* Σ5 (210)[001] symmetric tilt grain boundary in fcc Cu, pulled along its normal at 0 K with the lateral lattice held, 30-site bicrystal 3.6 Å across at its narrowest with boundaries 12 Å apart, 450 eV cutoff, strain counted from the clean bicrystal's length: DFT (r2SCAN) distance between the Cu-Cu neighbours that the load stretches most (at 0% strain) 2.66 Å, radius of the largest empty sphere between nuclei at 0% strain 2.0 Å